Computed values

Q: What does PBE0-D3(BJ)//ωB97X-D3(BJ) give for electron-impact ion-pair formation from gas-phase CF3CHO giving CF3CO⁺ and H⁻ (parent molecule: trifluoroacetaldehyde) (remark: not checked against measurements)?
A: The thermodynamic energy threshold E_thr at 0 K is 11.92 eV.

Q: What does ωB97M-V//ωB97X-D3(BJ) give for the gas-phase dissociative ionization e⁻ + GeMeEt → GeMe⁺ + C2H5 + 2 e⁻ (remark: not checked against measurements)?
A: The thermodynamic energy threshold E_thr at 0 K is 9.44 eV.

Q: What does B2GP-PLYP-D3(BJ)//ωB97X-D3(BJ) give for the gas-phase dissociative electron attachment e⁻ + Ir(Me-amd)2 → Ir(Me-amd)⁻ (rearranged) + Me-amd (Me-amd: N,N'-dimethylacetamidinato) (remark: not checked against measurements; includes a large, rough spin-orbit shift; spin-contaminated)?
A: The thermodynamic energy threshold E_thr at 0 K is 4.51 eV.

Task: estimate the CCSD(T)//ωB97X-D3(BJ) result for the electron-induced ion-pair dissociation of gaseous BCl(OH2) into H2O⁺ and BCl⁻ (remark: not checked against measurements).
Answer: thermodynamic energy threshold E_thr at 0 K 12.76 eV

Task: estimate the B2GP-PLYP-D3(BJ)//ωB97X-D3(BJ) result for the gas-phase reaction e + NOI → NO + I⁺ + 2e (remark: not checked against measurements).
Answer: thermodynamic energy threshold E_thr at 0 K 10.82 eV

Q: What does ωB97M-V//ωB97X-D3(BJ) give for the gas-phase dissociative ionization e⁻ + APTES → CH3CH2OSi(OCH2CH3)CH2CH2CH2NH2 + OEt⁺ (rearranged) + 2 e⁻ (parent molecule: (3-aminopropyl)triethoxysilane) (remark: not checked against measurements)?
A: The thermodynamic energy threshold E_thr at 0 K is 11.46 eV.

Task: estimate the PBE0-D3(BJ)//ωB97X-D3(BJ) result for the gas-phase dissociative ionization e⁻ + RuOBr → RuO⁺ + Br + 2 e⁻ (remark: not checked against measurements; a ground state's spin is unsure).
Answer: thermodynamic energy threshold E_thr at 0 K 11.91 eV

Q: What does B2GP-PLYP-D3(BJ)//ωB97X-D3(BJ) give for electron-impact ion-pair formation from gas-phase ZrHF giving ZrH⁺ and F⁻ (remark: not checked against measurements)?
A: The thermodynamic energy threshold E_thr at 0 K is 9.97 eV.

Q: What does B2GP-PLYP-D3(BJ)//ωB97X-D3(BJ) give for the gas-phase dissociative electron attachment e⁻ + Ti(OH) → Ti + OH⁻ (remark: not checked against measurements; a ground state's spin is unsure)?
A: The thermodynamic energy threshold E_thr at 0 K is 2.62 eV.

Task: estimate the CCSD(T)//ωB97X-D3(BJ) result for the gas-phase dissociative ionization e⁻ + P(OEt) → P⁺ + OEt + 2 e⁻ (remark: not checked against measurements; a structure keeps a stray imaginary mode).
Answer: thermodynamic energy threshold E_thr at 0 K 13.69 eV

Q: What does CCSD(T)//ωB97X-D3(BJ) give for the gas-phase dissociative electron attachment e⁻ + HfHCl → HfH + Cl⁻ (remark: not checked against measurements)?
A: The thermodynamic energy threshold E_thr at 0 K is 1.60 eV.

Q: What does B2GP-PLYP-D3(BJ)//ωB97X-D3(BJ) give for electron-impact cracking of HN3 gas to N2H⁺ + N + 2e⁻ (parent molecule: hydrazoic acid) (remark: this method's mean absolute error is over its lab check's limit)?
A: The thermodynamic energy threshold E_thr at 0 K is 12.66 eV.

Task: estimate the r2SCAN-D4//ωB97X-D3(BJ) result for the gas-phase dissociative ionization e⁻ + SnCl2(OiPr) → SnCl(OiPr)⁺ + Cl + 2 e⁻ (remark: not checked against measurements).
Answer: thermodynamic energy threshold E_thr at 0 K 10.89 eV

Q: What does B2GP-PLYP-D3(BJ)//ωB97X-D3(BJ) give for the gas-phase dissociative ionization e⁻ + SiH2=NH → SiHNH + H⁺ + 2 e⁻ (parent molecule: silanimine) (remark: not checked against measurements)?
A: The thermodynamic energy threshold E_thr at 0 K is 16.93 eV.

Task: estimate the PBE0-D3(BJ)//ωB97X-D3(BJ) result for the electron-attachment-induced fragmentation of vapor-phase MoOCl(NH2) into MoO(NH2)⁻ and neutral Cl (remark: not checked against measurements; a ground state's spin is unsure).
Answer: thermodynamic energy threshold E_thr at 0 K 3.69 eV

Task: estimate the B2GP-PLYP-D3(BJ)//ωB97X-D3(BJ) result for the gas-phase ion-pair formation e⁻ + NbF4(NHMe) → NbF4⁻ + NHMe⁺ (rearranged) + e⁻ (remark: not checked against measurements).
Answer: thermodynamic energy threshold E_thr at 0 K 7.78 eV

Task: estimate the ωB97M-V//ωB97X-D3(BJ) result for the gas-phase dissociative ionization e⁻ + SiMe3(nBu) → SiMe2(nBu) + CH3⁺ + 2 e⁻ (remark: not checked against measurements).
Answer: thermodynamic energy threshold E_thr at 0 K 13.78 eV

Task: estimate the r2SCAN-D4//ωB97X-D3(BJ) result for the gas-phase dissociative electron attachment e⁻ + GaH(OEt) → Ga(OEt) + H⁻ (remark: not checked against measurements).
Answer: thermodynamic energy threshold E_thr at 0 K 0.52 eV

Task: estimate the ωB97M-V//ωB97X-D3(BJ) result for the gas-phase dissociative ionization e⁻ + Ge(OH)(dmap) → Ge(OH)⁺ + dmap + 2 e⁻ (dmap: 1-dimethylamino-2-propoxo) (remark: not checked against measurements).
Answer: thermodynamic energy threshold E_thr at 0 K 11.22 eV

Task: estimate the ωB97M-V//ωB97X-D3(BJ) result for the gas-phase dissociative electron attachment e⁻ + ReO3Cl → ReO2Cl + O⁻ (remark: not checked against measurements).
Answer: thermodynamic energy threshold E_thr at 0 K 4.20 eV

Task: estimate the ωB97M-V//ωB97X-D3(BJ) result for dissociative electron capture by GeS yielding Ge⁻ + S in the gas phase (remark: not checked against measurements).
Answer: thermodynamic energy threshold E_thr at 0 K 4.41 eV

Task: estimate the PBE0-D3(BJ)//ωB97X-D3(BJ) result for the gas-phase reaction e + HfH3(SH) → HfH2(SH) + H⁺ + 2e (remark: not checked against measurements).
Answer: thermodynamic energy threshold E_thr at 0 K 16.85 eV

Task: estimate the r2SCAN-D4//ωB97X-D3(BJ) result for the gas-phase dissociative ionization e⁻ + isoprene → CH2CHCCH2⁺ + CH3 + 2 e⁻ (parent molecule: 2-methyl-1,3-butadiene).
Answer: thermodynamic energy threshold E_thr at 0 K 11.07 eV

Task: estimate the ωB97M-V//ωB97X-D3(BJ) result for the gas-phase ion-pair formation e⁻ + YCl3(SMe2) → YCl3⁻ + Me2S⁺ + e⁻ (remark: not checked against measurements).
Answer: thermodynamic energy threshold E_thr at 0 K 8.38 eV

Q: What does CCSD(T)//ωB97X-D3(BJ) give for the gas-phase reaction e + AlH(PH3) → Al(PH3) + H⁺ + 2e (remark: not checked against measurements)?
A: The thermodynamic energy threshold E_thr at 0 K is 16.61 eV.

Q: What does B2GP-PLYP-D3(BJ)//ωB97X-D3(BJ) give for the gas-phase ion-pair formation e⁻ + MoPhF5 → MoF5⁻ + Ph⁺ + e⁻ (remark: not checked against measurements)?
A: The thermodynamic energy threshold E_thr at 0 K is 6.57 eV.

Q: What does CCSD(T)//ωB97X-D3(BJ) give for the electron-attachment-induced fragmentation of vapor-phase WO2(OH) into WO(OH)⁻ and neutral O (remark: not checked against measurements; a ground state's spin is unsure)?
A: The thermodynamic energy threshold E_thr at 0 K is 5.73 eV.

Task: estimate the B2GP-PLYP-D3(BJ)//ωB97X-D3(BJ) result for the gas-phase ion-pair formation e⁻ + SiCl2(PMe3) → SiCl2⁻ + PMe3⁺ + e⁻ (remark: not checked against measurements).
Answer: thermodynamic energy threshold E_thr at 0 K 7.69 eV

Q: What does B2GP-PLYP-D3(BJ)//ωB97X-D3(BJ) give for the gas-phase dissociative ionization e⁻ + SnCl2(NMe2) → SnCl2 + NMe2⁺ + 2 e⁻ (remark: not checked against measurements; a ground state's spin is unsure; the ion is taken intact, though it has a lower isomer)?
A: The thermodynamic energy threshold E_thr at 0 K is 9.87 eV.

Q: What does r2SCAN-D4//ωB97X-D3(BJ) give for the capture of a free electron by vapor-phase GaH2(NH3) with dissociation to GaH2⁻ + NH3 (remark: not checked against measurements)?
A: The thermodynamic energy threshold E_thr at 0 K is -0.34 eV.

Task: estimate the PBE0-D3(BJ)//ωB97X-D3(BJ) result for the gas-phase dissociative ionization e⁻ + ScCl2(SMe) → ScCl(SMe)⁺ + Cl + 2 e⁻ (remark: not checked against measurements).
Answer: thermodynamic energy threshold E_thr at 0 K 11.69 eV

Task: estimate the PBE0-D3(BJ)//ωB97X-D3(BJ) result for the gas-phase dissociative ionization e⁻ + BMe2(NEtMe) → BMe(NEtMe) + CH3⁺ + 2 e⁻ (remark: not checked against measurements).
Answer: thermodynamic energy threshold E_thr at 0 K 14.19 eV